Q: What does r2SCAN give for orthorhombic YIrCu (Imma)?
A: The formation energy is -0.6 eV/atom.

Task: estimate the r2SCAN result for Lu(IO3)3 (P21/c).
Answer: electrons per atom (filled shells, Lu 5d) 1.2, band centre from the valence band top (filled shells, Lu 5d) -3.25 eV, electrons per atom (filled shells, Lu 4f) 14, band centre from the valence band top (filled shells, Lu 4f) -1.81 eV, electrons per atom (filled shells, I 5p) 2.2 and band centre from the valence band top (filled shells, I 5p) -4.91 eV